| Compound | Symmetry | Case | Functional | Remark | Work function φ [eV] | measured |
|---|---|---|---|---|---|---|
| InBAsBi (11-20) surface | R3m | 6.2 Å thick | r2SCAN | - | 4.68 | - |
| fcc Fe | Fm-3m | (001) surface, 14.0 Å film | PBE | not the ground state | 4.72 | Fe (γ, Fm-3m): work function = 4.68 eV (flagged relatively uncertain, photoemission) |
| LiHg3 | - | (0001)-oriented film, thickness ~7 Å, Cu replacing the outermost Hg atoms | PBEsol | - | 3.76 | - |
| Ag (metallic silver) | - | (1 1 1) face, 14.0 Å thick | rev-vdW-DF2 | - | 4.72 | work function = 4.5 eV (single crystal, (111) face, 298 K, UPS secondary electron cutoff) |
| Ga13C2 | R-3m | (11-20) surface, 7.6 Å film | PBE+D3(BJ) | - | 4.07 | - |
| CoNiGe2 (0 1 0) surface | Pmc2_1 | 17.6 Å thick | LDA | - | 4.49 | - |
| PdNiGe2 (0 1 0) surface | P2_1/m | 3.5 Å thick | rev-vdW-DF2 | - | 5.01 | - |
| CoFe (10-10) surface | R-3m | 4.3 Å thick | PBE | - | 4.20 | - |
| AlS (aluminium monosulfide) | - | Sn_{Al} center in a sheet, 1 in every 18 substituted | PBEsol | doubtful | 4.28 | - |
| Sn2SSe | R-3m | (11-20) surface, 6.3 Å film | PBE | - | 4.17 | - |
| Y2AlSi2 (1 0 0) surface | Immm | 8.1 Å thick | LDA | - | 3.88 | - |
| PtAgCu3 (11-20) surface | R3m | 4.1 Å thick | r2SCAN | - | 4.61 | - |